* α-cristobalite SiO2(101) with 4.9 single silanols per nm², band of the O-H stretch of weakly hydrogen-bonded OH bonded to Si (the higher in wavenumber of 2 such; one mode per cell) at the reacting site before the step Hf-O-H* + TiCl4 → Hf-O-TiCl3* + HCl (earlier: HfCl4 binds at O-H and loses Cl as HCl, then H2O replaces the grafted group's Cl with OH, releasing HCl (three times)), 1.6 nm² cell: rev-vdW-DF2 mean length of the stretching bonds 0.975 Å